1. MoCl5 adsorbed on Mo(321): rev-vdW-DF2 (remark: some starts fell apart, so it may be short-lived) shortest bond from adsorbate Mo to surface Mo 2.67 angstrom, closest Cl(ads)–Mo(surf) contact 2.41 angstrom, longest Mo–Cl bond in the adsorbed species 2.58 angstrom